{"formula": "CsCl-type barium monotelluride", "xc": "HSE06", "computed band gap [eV]": 1.45}